Computed values

Within r²SCAN, a free-standing 2D crystal of molybdenum(IV) selenide (MoSe2) (at the lattice parameters of MoS2) is found to have an ionisation energy of 5.38 eV. Within HSE06, a free-standing 2D crystal of ordered WSe1.5Te0.5 (remark: doubtful) is found to have an ionisation energy of 5.14 eV.